Crystal	Symmetry	System	Theory	Calculated bandgap [eV]	experimental value
MoWVSe6	Cm	-	vdW-DF-C09	0.0	-
Pb1 S2 Sn1	P2_1/c, monoclinic	nanosheet, 3L	DFT (LDA)	1.2	bulk Pb1 S2 Sn1 (Pnma): optical gap = 1.05 eV